Y2CS (space group R-3m), (10-11) surface, ending in half a plane of S over Y, from the bulk band edges | HSE06 | electron affinity 3.82 eV
SrMg2N2 (space group P-3m1), (10-11) surface, ending in Mg over N, from the bulk band edges | HSE06 | electron affinity 0.33 eV
(11-20) Al4SiC4 surface (space group P6_3mc), Al4SiC4-terminated, with Al4SiC4 beneath, from the bulk band edges | r2SCAN | electron affinity 3.21 eV
(11-20) Ba3Rh(CN)3 surface (space group P6_3/m), terminated by N (out of BaN), with Ba, CN, Ba (out of BaN) and BaCN beneath, from the bulk band edges | r2SCAN | electron affinity 1.32 eV
(10-10) ordered Ga0.5Al0.5N surface (space group P3m1), AlN-terminated, with GaN beneath, from the bulk band edges | r2SCAN | electron affinity 2.63 eV
Dy2O2(SO4) (space group C2/c), (310) surface plane, O-terminated, with 4 O beneath, from the bulk band edges | HSE06 (remark: 4f levels left out) | electron affinity 1.02 eV
Cs3Co(NO2)6 (space group Fm-3), (110) surface, ending in O (out of N2O) over 2 O, 2 N (out of N2O) and O, from the bulk band edges | r²SCAN+U | electron affinity 3.76 eV
(103) Ba4Bi2O surface (space group I4mm), Bi-terminated, with 2 Ba beneath, from the bulk band edges | HSE06 | electron affinity 3.25 eV
(10-11) RbYTe2 surface (space group P6_3/mmc), terminated by a half layer of Y, with Rb beneath, from the bulk band edges | HSE06 | electron affinity 1.97 eV
(0001) CaMg2As2 surface (space group P-3m1), Mg-terminated, with As beneath, from the bulk band edges | HSE06 | electron affinity 2.02 eV
(011) LiHSO4 surface (space group P2_1/c), HO-terminated, with O beneath, from the bulk band edges | HSE06 | electron affinity 0.86 eV
NaAl5Ti2O12 (space group Pbam), (100) surface, ending in O over Ti, Al and 2 O, from the bulk band edges | HSE06 | electron affinity 4.79 eV
(103) ZrS surface (space group I4_1md), S-terminated, with ZrS beneath, from the bulk band edges | HSE06 | electron affinity 3.50 eV
(001) MgHf2O5 surface (space group Cmcm), O-terminated, with HfO beneath, from the bulk band edges | r2SCAN | electron affinity 1.31 eV
Ca3Ga2P4 (space group C2/c), (10-1) surface, ending in Ga over CaP, from the bulk band edges | r2SCAN | electron affinity 2.55 eV
Na2Cr2O7 (space group P-1), (001) surface, ending in Na over NaO, from the bulk band edges | HSE06 | electron affinity 3.36 eV
Cd2TeSe (space group I-42d), (110) surface, ending in Cd over TeSe, from the bulk band edges | HSE06 | electron affinity 4.49 eV
Y2O2(SO4) (space group C2/c), (310) surface, ending in O over 4 O, from the bulk band edges | HSE06 | electron affinity 1.13 eV
(21-34) Y6WO12 surface (space group R-3), terminated by 2 O, with Y6WO8 beneath, from the bulk band edges | r2SCAN | electron affinity 2.19 eV
(100) SrAl2O4 surface (space group P2_1), O-terminated, with 2 O beneath, from the bulk band edges | r2SCAN | electron affinity 1.68 eV
NiVO3 (space group P-1), (001) surface, ending in Ni over 3 O, from the bulk band edges | r²SCAN+U | electron affinity 3.29 eV
(10-14) YScN2 surface (space group R-3m), YScN2-terminated, with YScN2 beneath, from the bulk band edges | r2SCAN | electron affinity 3.08 eV
Ba3AlO4F (space group Pnma), (010) surface, ending in Ba over O, from the bulk band edges | r2SCAN | electron affinity -1.37 eV
(02-1) CuZn3InS5 surface (space group P1), CuZn3InS4-terminated, with S beneath, from the bulk band edges | r2SCAN | electron affinity 4.20 eV
HgCd3Te4 (space group I-42m), (001) surface, ending in half a plane of Cd over 2 Te, from the bulk band edges | HSE06 | electron affinity 4.23 eV
(10-10) hexagonal diamond Si surface, Si-terminated, with Si beneath, from the bulk band edges | HSE06 | electron affinity 3.87 eV; vs expt.: Si (diamond, Fd-3m): electron affinity = 4.05 eV (300 K)
(100) Th(C2O4)2·2H2O surface (space group C2/c), H-terminated, with H, a half layer of O and O beneath, from the bulk band edges | r²SCAN+rVV10 | electron affinity 2.94 eV
(001) V2O5 surface (space group C2/m), O-terminated, with V beneath, from the bulk band edges | HSE06 | electron affinity 6.35 eV; vs expt.: V2O5 (Pmmn): electron affinity = 6.46 eV
Mg2NiO3 (space group Immm), (010) surface, ending in Mg2NiO3 over Mg2NiO3, from the bulk band edges | HSE06 | electron affinity 0.41 eV
(001) Sr4MoO6 surface (space group C2/c), Sr-terminated, with 2 O beneath, from the bulk band edges | r²SCAN+U | electron affinity 1.51 eV
SrBON (space group P21/c), (011) surface, ending in SrN over SrO, from the bulk band edges | HSE06 | electron affinity -0.39 eV
C10H18Cu2N4O10 (space group P-1), (010) surface, ending in half a plane of H over half a plane of H and O, from the bulk band edges | r²SCAN+rVV10 | electron affinity 3.65 eV